First-principles data

Al6PAs3Sb2 (P3m1) by r2SCAN → volumetric mass density 3.728 g/cm3, mean nearest-neighbor separation 2.477 angstrom, unit-cell parameter a 4.094 angstrom, lattice constant c 20.29 angstrom, average distance from the Al site to its 4 nearest neighbors 2.519 angstrom